PBE0 gives the (010) surface plane of SnSiGe (Cm) (6.3 Å thick hydrogen-passivated film) a theoretical energy band gap of 2.79 eV.
DFT (PBE) predicts that the (0001) surface plane of InGaO₃ (R3̄) (9.4 Å thick film) has a theoretical energy band gap of 1.99 eV. Measurements on bulk InGaO3 (β-Ga2O3 type, C2/m) find a band gap of 3.3 eV (approximate).
rVV10 predicts that a 2D slab of PbGeSi₆C₆Sn₂ (Pm) (2-layer-thick film) has a theoretical energy band gap of 0.00 eV.
rev-vdW-DF2 predicts that NiSO (R3m) has a theoretical energy band gap of 0.00 eV.
hybrid DFT (HSE06) predicts that a (110) surface slab of AlP (aluminium phosphide) (≈8-Å-thick layer) has a theoretical energy band gap of 2.17 eV.
DFT (r2SCAN) predicts that the (001) surface of rock-salt MgS (Fm-3m) (15.5 Å film) has a theoretical energy band gap of 3.47 eV.
GW (G0W0 from PBEsol) predicts that chalcopyrite AGS (I4̄2d) has a theoretical energy band gap of 1.78 eV. In the lab, AgGaS2 (I-42d) shows a band gap of 2.75 eV (chalcopyrite).
hybrid DFT (HSE06) predicts that the (010) surface plane of Na₂LaLuS₄ (C2/m) (10.1 Å thick film) has a theoretical energy band gap of 3.02 eV.